Computed values

- CoWP (space group P-62m): r²SCAN optical reflectivity R at 450 nm 47 %, optical reflectivity R at 550 nm 49 %, optical reflectivity R at 633 nm 50 %, optical reflectivity R at 650 nm 52 %
- Al₅Ni₄V (space group P4/mmm): r²SCAN C11 240 GPa, C12 106 GPa, C13 126 GPa, C33 200 GPa, C44 136 GPa, C66 103 GPa